| Formula | Case | Functional | Remark | Result |
|---|---|---|---|---|
| amorphous In-Ga-Zn oxide (In:Ga:Zn = 3:1:1) | O atom (bonded to 2 In and 1 Zn; 3.13 Å from the defect) at interstitial H (charge -1; as H on metal; nearest metals In at 1.9 Å, In at 1.9 Å, Ga at 3.2 Å, Ga at 3.3 Å and Ga at 3.3 Å) | LAK on r2SCAN geometries | such values missed their lab check; a learned potential made the glass; usually not the lowest form at this charge | ¹⁷O quadrupolar coupling constant C_Q 4.49 MHz |
| amorphous ternary oxide containing gallium and zinc in a mole ratio of 2 to 1 | O atom (bonded to 2 Ga and 2 Zn; to 1 Ga and 2 Zn without the defect; 3.30 Å from the defect) at an O vacancy (charge 0; the missing O was bonded to 3 Ga; nearest metals Ga at 1.3 Å, Ga at 1.8 Å, Ga at 2.9 Å, Zn at 3.4 Å and Ga at 3.5 Å) | r2SCAN meta-GGA | such values missed their lab check; a learned potential made the glass; includes a lasting rearrangement of the glass; the sign means little, as η is near 1 | ¹⁷O quadrupolar coupling constant C_Q 1.60 MHz; ηQ 0.95 |
| amorphous In-Ga oxide (In:Ga = 1:1) | O atom (bonded to 1 In and 2 Ga; 2.17 Å from the defect) at an O vacancy (charge +2; the missing O was bonded to 1 In and 3 Ga; nearest metals Ga at 2.2 Å, Ga at 2.3 Å, Ga at 2.3 Å, In at 2.7 Å and Ga at 3.0 Å) | LAK on r2SCAN geometries | such values missed their lab check; a learned potential made the glass | ¹⁷O quadrupolar coupling constant C_Q 4.84 MHz |
| a-In–Ga–Zn–O with cation ratio In:Ga:Zn = 10:1:1 | O atom (bonded to 4 In at 2.14 to 2.26 Å), defect-free, quenched sample 7 | LAK on r2SCAN geometries | such values missed their lab check; a learned potential made the glass | ¹⁷O quadrupolar coupling constant C_Q 2.63 MHz |
| amorphous In-Ga-Zn oxide (In:Ga:Zn = 3:2:1) | O atom (bonded to 3 In and 1 Ga; to 2 In and 1 Ga without the defect; 3.63 Å from the defect) at interstitial H (charge -1; as H on metal; nearest metals In at 1.8 Å, In at 2.2 Å, Zn at 2.8 Å, In at 3.2 Å and Ga at 3.4 Å) | HSE06 on r2SCAN geometries | such values missed their lab check; a learned potential made the glass; usually not the lowest form at this charge | ¹⁷O quadrupolar coupling constant C_Q -3.45 MHz |
| amorphous ternary oxide containing indium and zinc in a mole ratio of 1 to 3 | O atom (bonded to 2 In and 1 Zn; 3.91 Å from the defect) at interstitial H (charge -1; as a hydroxyl; nearest metals Zn at 2.5 Å, In at 2.5 Å, Zn at 2.6 Å, In at 2.7 Å and Zn at 2.7 Å) | LAK on r2SCAN geometries | such values missed their lab check; a learned potential made the glass; it may ionize in a larger cell; metals trap two of the electrons, and in HSE06 such forms are almost never as stable as charge +1 | ¹⁷O quadrupolar coupling constant C_Q 4.61 MHz |
| a-In–Ga–Zn–O with cation ratio In:Ga:Zn = 4:2:3 | O atom (bonded to 2 In and 1 Zn; 3.75 Å from the defect) at an O vacancy with one H 3.4 Å away (charge -1; as H on metal; the missing O was bonded to 1 In, 1 Ga and 2 Zn; the metals nearest to the vacant site are In at 1.4 Å, In at 2.1 Å, In at 2.1 Å, Zn at 3.0 Å and Ga at 3.4 Å) | LAK on r2SCAN geometries | such values missed their lab check; a learned potential made the glass; metals trap two of the electrons, and in HSE06 such forms are almost never as stable as charge +1 | ¹⁷O quadrupolar coupling constant C_Q 4.90 MHz |
| a-In–Ga–Zn–O with cation ratio In:Ga:Zn = 1:1:2 | O atom (bonded to 1 Ga and 3 Zn; 2.39 Å from the defect) at an O vacancy with one H 2.1 Å away (charge -1; as H on metal; the missing O was bonded to 1 Ga and 3 Zn; the metals nearest to the vacant site are Ga at 1.5 Å, Zn at 1.7 Å, Zn at 1.8 Å, Zn at 2.0 Å and Zn at 3.3 Å) | HSE06 on r2SCAN geometries | such values missed their lab check; a learned potential made the glass; it may ionize in a larger cell; metals trap two of the electrons, and in HSE06 such forms are almost never as stable as charge +1 | ¹⁷O quadrupolar coupling constant C_Q -2.78 MHz |